Calculated properties

* Co₄Pd₅PtNi₂ (P1), P1 order with 35% unlike pairs: EAM (force field) E_rel (reference: P1 ordering, 40% unlike pairs) -2.317 meV/atom